Calculated properties

Within r²SCAN+rVV10 with HSE06 band edges, the P21 HZO(001) [ferroelectric hafnia (100)]/Pnma lanthanum borate (101) heterointerface is found to have a valence offset (film less substrate) of -0.374 eV and a conduction offset (film less substrate) of -1.39 eV.